First-principles data

| formula | space group | system | method | remark | result |
|---|---|---|---|---|---|
| [SnF4(OH)2]2− in water | - | singlet octahedral complex | B3LYP-D4/C-PCM with 12 explicit outer waters | - | mean bond length from Sn to F 2.042 Å; mean bond length from Sn to hydroxide 2.025 Å; number of hydrogen bonds donated to the outer waters 2; number of hydrogen bonds accepted from the outer waters 9 |
| polar o-phase (Pca21) HfO2 (010) film with 7 layers of metal ions and vacuum on both sides | - | polar axis along c, clean surfaces | r²SCAN+rVV10 | not checked against measurements; the k-mesh can miss a band edge | electron affinity (from the bulk band edge, face with the higher vacuum level) 2.80 eV; electron affinity (from the bulk band edge, face with the lower vacuum level) 2.59 eV |
| SiClI* dissociation to SiI* + Cl* on Si-terminated RhSi(011), a MnP-type structure indexed with b < a < c | - | - | RPBE//rev-vdW-DF2 | - | activation barrier from the adsorbed reactant 0.28 eV |
| rutile-phase TiO2 containing 2 Ga in place of Ti and 1 vacant O site per 8 formula units | - | most energetically favorable configuration examined, (110) film with -2% biaxial misfit strain, symmetry Cm, ideal rutile parent-cell axes a ≤ b, constant-strain monodomain response at 0 K | r²SCAN+rVV10 with PBEsol's Born charges and ε∞ | this method missed its lab check; for one orientation of the dopants; undoped rutile TiO2 comes out much too soft | permittivity between fields of ±1 MV/cm (normal to the film) 111; polarization induced by 1 MV/cm (normal to the film, in the stiffer sense) 9.65 μC/cm²; energy density stored at 1 MV/cm (normal to the film, in the stiffer sense) 4.74 J/cm³ |
| hydrogenated amorphous silicon (a-Si:H) containing 10% hydrogen (H12Si108 supercell) | - | reaction Si-H + H2O → Si-OH + H2 of one molecule with one Si-H bond, at one 1.49 Å bond picked as typical, with the attacked Si bonded to H at 1.49, H at 1.49, Si at 2.34 and Si at 2.36 Å, and the leaving H to 1 Si | PBE0-D3(BJ) on r²SCAN+rVV10 geometries | barely checked against measurements; a learned potential made the glass; some cells of the glass have a lower form; probably about 0.2 eV too low, to judge by coupled cluster on molecules | transition-state energy (relative to the free gas and the empty glass) 1.52 eV |
| GaN (gallium mononitride) | - | tungsten at an interstitial site (W_i), overall spin moment 2 μB when the defect charge is +2, 1 μB when it is +1, metastable arrangement when it is +1 | r²SCAN | from an extrapolated curve; such barriers missed their lab check, and real ones can be far lower | classical capture barrier from the configuration-coordinate curves (electron capture at charge +2) 0.08 eV; Marcus capture barrier (electron capture at charge +2) 0.08 eV; Marcus capture barrier (hole capture at charge +1) 1.48 eV |
| oxygen vacancy in amorphous In–Ga–Zn–O (In:Ga:Zn = 3:1:1) | - | sample-averaged value | DD-PBE0 + transition-state theory with r²SCAN prefactors | a learned potential made the glass; not checked against measurements | activation energy of the defect's diffusivity (charge +2, 100 to 400 °C) 1.35 eV |
| elementary step SiClCH3* → SiCH3* + Cl* on the Si-terminated (011) surface of PtSi (axes b < a < c) | - | - | harmonic transition-state theory on rev-vdW-DF2 | this method missed its lab check on barriers | log10 of the forward rate constant in s⁻¹ (200 °C) 9.2; log10 of the forward rate constant in s⁻¹ (300 °C) 9.8; log10 of the forward rate constant in s⁻¹ (400 °C) 10.2; log10 of the backward rate constant in s⁻¹ (300 °C, per site at unit coverages) 5.9 |
| aqueous cleavage of the Si-O bond of Si(OSi(OH)3)F2-OSi(OH)3 (a cluster model of SiO2) by water | - | pure water, 3 explicit water molecules added, associative alternative to the lowest pathway identified | ωB97M-V/C-PCM//B3LYP-D4 | this method missed its lab check | Gibbs energy barrier at 25 °C (largest rise from the reactants or any minimum reached first) 43.7 kJ/mol |
| AlAs (aluminium arsenide) | - | interstitial hydrogen (H_i) diffusion, path: the lowest for long-range travel, charge -1 | GGA-PBEsol | not checked against measurements | lowest principal value of the saddle's elastic dipole less the ground state's orientation average (positive if it expands the crystal) -3.8 eV; middle principal value of the saddle's elastic dipole less the ground state's orientation average (positive if it expands the crystal) -3.3 eV; highest principal value of the saddle's elastic dipole less the ground state's orientation average (positive if it expands the crystal) 9.9 eV |
| clean Ru(0001) surface | - | butyltrihydroxysilane adsorbed, simulation cell cross-section 1.01 nm² | r²SCAN+rVV10 | - | shortest distance from the molecule's O to the surface's Ru 2.26 Å; net Bader charge of the adsorbed molecule -0.01 e |
| α-AlLuB4 | - | structure optimized with r2SCAN, axes chosen so that b > a > c | r²SCAN + Boltzmann transport with a constant relaxation time | this method missed its lab check on Hall coefficients for a constant mean free path; the mean Hall coefficient's sign depends on the scattering that is assumed; so anisotropic that a polycrystal's value can lie far from the mean | ordinary weak-field Hall coefficient at 295 K (negative if electron-like) (field along a) 4.27 ×10⁻¹⁰ m³/C; ordinary weak-field Hall coefficient at 295 K (negative if electron-like) (field along b) -1.99 ×10⁻¹⁰ m³/C; ordinary weak-field Hall coefficient at 295 K (negative if electron-like) (field along c) -7.73 ×10⁻¹⁰ m³/C; ordinary weak-field Hall coefficient at 295 K (negative if electron-like) (averaged over directions) -1.82 ×10⁻¹⁰ m³/C |
| CH2CHCHCH(ads) on Rh(111) | - | - | rev-vdW-DF2 | this method missed its lab check | formation energy (against CH4(g) and H2(g)) 2.86 eV |
| aluminum (110) surface, bare before adsorption, with 17.8 × 10¹⁴ Cl atoms/cm² adsorbed | - | removal of one surface atom as AlCl2(g), 0.90 nm^2 surface supercell | rev-vdW-DF2//r²SCAN+rVV10 | not checked against measurements; a rebuilt layer, which a real surface needn't reach; an upper bound | removal energy (at the easiest site found, with any ligands taken from the surface) 2.37 eV |
| monoclinic ZrO2 | P21/c | Sn migration by the interstitial mechanism, path: the lowest for long-range travel along one line, charge 0 | GGA-PBEsol | not checked against measurements | migration barrier 2.25 eV |
| Cu 5-atom cluster on dimerized Si(100)-(2×1) carrying a single Cl on every dimer atom | - | no reaction with the surface | GGA-PBEsol | the same calculation in r2SCAN+rVV10 missed its lab check; an atom lies within the surface; rests on an intact structure that is metastable against reacting with the surface | energy of the heaped or upright form less the flat-lying form -0.02 eV |
| amorphous In-Zn oxide (In:Zn = 1:5) | - | O atom (bonded to 1 In and 3 Zn; 2.61 Å from the defect) at interstitial H (charge -1; as H on metal; nearest metals Zn at 1.6 Å, In at 2.1 Å, Zn at 2.6 Å, Zn at 3.2 Å and Zn at 3.2 Å) | LAK on r²SCAN geometries | such values missed their lab check; a learned potential made the glass; usually not the lowest form at this charge | quadrupole coupling C_Q of ¹⁷O -1.62 MHz |
| free-standing monolayer 2H-WS2 with N replacing S next to a vacancy of S in the opposite S plane | - | - | r²SCAN+rVV10 | such values missed their lab check | transition level above valence band (+1/0) 0.62 eV; transition level below conduction band (+1/0) 1.35 eV; transition level relative to the vacuum level (+1/0) -5.33 eV; transition level above valence band (0/-1) 1.50 eV; transition level below conduction band (0/-1) 0.48 eV; transition level relative to the vacuum level (0/-1) -4.46 eV |
| AlN (wurtzite), Sr content 4.17% and Sn content 4.17% of cation sites | - | fully relaxed Al44Sr2Sn2N48 supercell, one special quasi-random structure | HSE | this method missed its lab check | calculated band gap (counting any defect levels) 4.16 eV |
| Si2ON2 (disilicon dinitride oxide) | Cmc21, #36 | platinum at an interstitial site (Pt_i), chemical potentials referenced to the elemental phases | rev-vdW-DF2 with HSE06 band edges | a lower state may be missing; not checked against measurements | formation energy with Fermi level in mid gap 4.09 eV; most stable charge with Fermi level in mid gap 0.00 e |
| gallium zinc oxide (amorphous, 5 Ga per 1 Zn) | - | Ga atom (bonded to 4 O; 2.97 Å from the defect) at interstitial H (charge -1; as a hydroxyl; nearest metals Ga at 2.3 Å, Zn at 2.8 Å, Ga at 3.0 Å, Ga at 3.1 Å and Ga at 3.1 Å) | r²SCAN | such values missed their lab check; a learned potential made the glass; metals trap two of the electrons, and in HSE06 such forms are almost never as stable as charge +1; the sign means little, as η is near 1 | quadrupole coupling C_Q of ⁷¹Ga -16.7 MHz; field-gradient asymmetry η 0.98 |
| the gas-phase dissociative ionization e⁻ + SbH2I → SbH2 + I⁺ + 2 e⁻ | - | - | PBE0-D3(BJ)//ωB97X-D3(BJ) | not checked against measurements | thermochemical threshold energy at 0 K 12.52 eV |
| gaseous Zn(Me-amd)2 | - | name: bis(N,N'-dimethylacetamidinato)zinc | B2GP-PLYP-D3(BJ)//ωB97X-D3(BJ) | not checked against measurements; the ion is at best metastable | adiabatic electron affinity (the anion is rearranged) -0.44 eV; anion vertical detachment energy (the anion is rearranged) 1.28 eV |
| electron-impact cracking of ClOF gas to ClO⁺ + F + 2e⁻ | - | - | B2GP-PLYP-D3(BJ)//ωB97X-D3(BJ) | not checked against measurements | thermochemical threshold energy at 0 K 12.25 eV |